Crystal; Symmetry; Case; Theory; Theoretical electronic band gap [eV]
L12 InAg₃; -; +3.6% [111] uniaxial strain; DFT-HSE06; 0.00
orthorhombic Au₂V; Cmcm, orthorhombic; -; BEEF-vdW; 0.00
trigonal SnV₂O₆; P3̄1m, trigonal; ↑↓↑↓ spin stacking of (0001) planes; DFT (LDA); 0.00
tetragonal Pt₅GeP; P4/mmm, tetragonal; constrained to the Pt₅SnP lattice; HISS; 0.00
trigonal In₃Au₃Ni₃Sn; P3m1, trigonal; -; TASK; 0.00
rhombohedral AlGa₄PN₆; R3, rhombohedral; constrained to the Ga₄AlBN₆ lattice; DFT-r2SCAN; 2.07
hexagonal Sn₂MnZr₆; P6̄2m, hexagonal; pressurized to 2 GPa; DFT-r2SCAN; 0.00
CsRbPdSe2; C2/m; C2/m order with 36% unlike pairs; v2-sregTM; 1.06
monoclinic TiMg₈Si₃Se₁₆; Pm, monoclinic; -; DFT-r2SCAN; 1.90
orthorhombic Cu₃AgSr₄; Pmm2, orthorhombic; -1% [100] uniaxial strain; DFT-r2SCAN; 0.00
Ni3Mg; I4/mmm; on the lattice of Pd3Mg; DFT-r2SCAN; 0.00
trigonal Ga₂In₄P₅As; P3m1, trigonal; -; DFT-HSE06; 0.92